ordered TiSi0.625Ge0.375 (Pm, no. 6), +2% uniaxial strain along [010] | MACE-MPA-0 (machine-learned potential) | energy relative to the unstrained structure: 2.102 meV per atom | applied uniaxial stress (σ > 0 for tension): 2.214 GPa
TiNb2O6 (P-3m1, no. 164) | SevenNet-0 (machine-learned potential) | cell volume per atom: 10 Å³/atom